Relaxed structures from a DFT study of Be on Ga's site next to interstitial Li in Ga2O3 (C2/m); on the Ga site with 4 O at a mean 1.84 Å

They can include metastable forms, forms that only their symmetry keeps from distorting, and reference structures, such as a clean host or a free molecule. Many lattices were held, and may come from another functional. Learned potentials proposed many of the starting structures, and made any amorphous part.

A supercell with the defect (1 Be, 67 Ga, 1 Li and 102 O atoms, charge +1, net moment 1 μB), relaxed in HSE06:
171
Lattice="-3.3507 -4.5598 -11.2842 -1.3888 -12.1593 5.641 -10.8679 6.0797 -5.6454" pbc="T T T"
Ga -13.539 1.516 -15.265
Ga -13.396 -1.472 -15.235
O -13.005 -4.58 -13.46
O -13.006 -1.507 -13.46
O -13.06 1.52 -13.494
Ga -10.164 -3.037 -12.96
Ga -10.197 -0.007 -12.957
O -9.181 -4.56 -12.666
O -9.186 -1.512 -12.666
Ga -13.392 -6.095 -12.315
Ga -13.361 -3.046 -12.316
Ga -13.391 0.008 -12.315
O -11.503 -6.102 -11.639
O -5.395 -4.587 -11.641
O -11.488 -3.05 -11.641
O -11.511 0.001 -11.634
O -13.577 -7.606 -10.92
O -7.436 -6.142 -10.914
O -13.554 -4.568 -10.918
O -7.439 -3.06 -10.927
O -13.555 -1.527 -10.918
Ga -11.687 -10.637 -10.258
Ga -11.683 -7.606 -10.248
Ga -5.564 -6.098 -10.229
Ga -11.661 -4.577 -10.23
Ga -5.566 -3.052 -10.235
Ga -11.663 -1.532 -10.237
Ga -11.686 1.514 -10.234
O -9.787 -10.496 -9.872
O -9.785 -7.745 -9.867
O -3.641 -6.112 -9.892
O -9.75 -4.636 -9.917
O -9.754 -1.552 -9.91
O -9.774 1.509 -9.893
Ga -8.81 -6.208 -9.632
Ga -8.784 -3.096 -9.63
Ga -8.782 -0.02 -9.631
Be -9.518 -9.122 -9.195
O -12.025 -12.157 -9.094
O -11.986 -9.123 -9.059
O -5.869 -7.711 -9.085
O -12.025 -6.092 -9.081
O -5.897 -4.59 -9.077
O -12 -3.052 -9.079
O -5.898 -1.526 -9.087
O -12.016 -0.009 -9.078
O -12.036 3.036 -9.076
Li -7.185 -9.12 -9.047
O -8.334 -12.119 -7.865
O -8.575 -9.121 -7.929
O -8.339 -6.119 -7.857
O -8.323 -3.064 -7.854
O -8.319 -0.008 -7.857
Ga -5.441 -13.678 -7.304
Ga -5.387 -10.638 -7.286
Ga -11.621 -9.12 -7.261
Ga -5.388 -7.606 -7.283
Ga -11.589 -6.074 -7.306
Ga -5.446 -4.568 -7.301
Ga -11.559 -3.042 -7.303
Ga -5.432 -1.524 -7.316
Ga -11.524 -0.005 -7.326
Ga -11.535 3.039 -7.328
O -4.436 -12.163 -7.027
O -10.626 -10.642 -6.987
O -4.396 -9.122 -7.017
O -10.627 -7.599 -6.981
O -4.435 -6.08 -7.025
O -10.583 -4.567 -7.011
O -4.457 -3.05 -7.02
O -10.567 -1.525 -7.003
O -10.564 1.52 -6.991
O -10.582 4.562 -7.004
Ga -8.665 -13.658 -6.714
Ga -8.712 -10.637 -6.685
Ga -8.712 -7.604 -6.681
Ga -8.67 -4.58 -6.704
Ga -2.556 -3.042 -6.688
Ga -8.644 -1.536 -6.702
Ga -8.636 1.518 -6.703
O -6.787 -10.607 -6.058
O -6.788 -7.639 -6.055
O -6.786 -13.669 -6.015
O -12.942 -9.12 -5.98
O -12.922 -6.069 -6.002
O -6.784 -4.58 -6.006
O -6.761 -1.532 -6.013
O -6.749 1.529 -6.025
O -8.831 -12.154 -5.292
O -8.843 -9.122 -5.295
O -8.837 -6.09 -5.281
O -2.711 -4.568 -5.278
O -8.831 -3.042 -5.279
O -2.712 -1.512 -5.281
O -8.782 -0.011 -5.299
O -8.785 3.06 -5.3
Ga -6.945 -12.166 -4.607
Ga -6.935 -9.122 -4.626
Ga -13.087 -7.592 -4.59
Ga -6.951 -6.074 -4.595
Ga -6.949 -3.039 -4.589
Ga -6.905 0.008 -4.616
Ga -6.9 3.055 -4.617
O -5.046 -15.205 -4.273
O -5.032 -12.157 -4.288
O -5.022 -9.124 -4.287
O -11.175 -7.606 -4.261
O -5.033 -6.09 -4.284
O -11.171 -4.556 -4.276
O -5.033 -3.025 -4.267
O -11.153 -1.489 -4.259
O -5.01 0.037 -4.274
O -10.959 1.52 -4.232
Ga -4.054 -13.683 -3.982
Ga -4.033 -10.644 -3.982
Ga -10.177 -9.125 -3.986
Ga -4.036 -7.606 -3.99
Ga -10.187 -6.082 -3.988
Ga -4.06 -4.557 -3.993
Ga -10.182 -3.039 -3.988
Ga -4.047 -1.499 -3.986
Ga -10.044 -0.049 -3.952
O -7.275 -10.639 -3.465
O -7.28 -7.606 -3.464
O -7.264 1.533 -3.455
O -7.273 -4.559 -3.428
O -7.281 -1.504 -3.447
O -3.588 -13.686 -2.209
O -3.578 -10.64 -2.208
O -9.708 -9.117 -2.215
O -3.568 -7.603 -2.213
O -9.726 -6.081 -2.215
O -3.592 -4.557 -2.22
O -9.721 -3.04 -2.214
O -3.574 -1.507 -2.209
O -3.581 1.538 -2.21
Ga -6.807 -10.638 -1.692
Ga -6.827 -7.602 -1.69
Ga -6.835 -1.511 -1.672
Ga -6.834 -4.558 -1.64
O -5.833 -12.162 -1.389
O -5.827 -9.113 -1.394
O -5.845 -6.084 -1.378
O -11.979 -4.559 -1.376
O -5.851 -3.032 -1.369
Ga -3.928 -12.161 -1.052
Ga -10.047 -7.595 -1.056
Ga -3.944 -6.099 -1.093
Ga -10.066 -4.562 -1.058
Ga -3.95 -3.014 -1.091
Ga -3.922 -9.122 -1.048
Ga -3.927 0.015 -1.049
O -2.037 -9.087 -0.36
O -8.149 -7.579 -0.379
O -2.01 -6.022 -0.357
O -8.196 -4.563 -0.374
O -2.016 -3.098 -0.354
O -4.102 -4.559 0.286
O -4.089 -10.609 0.358
O -4.081 -7.536 0.364
O -10.231 -6.082 0.364
Ga -2.211 -10.629 1.05
Ga -1.854 -4.561 0.956
Ga -2.206 -7.583 1.051
O -6.39 -9.044 1.357
Ga -5.455 -7.468 1.645
Ga -5.427 -10.582 1.657
O -2.555 -12.15 2.209
O -2.542 -9.09 2.204
O -2.516 -5.971 2.196
Ga -2.094 -12.16 3.981
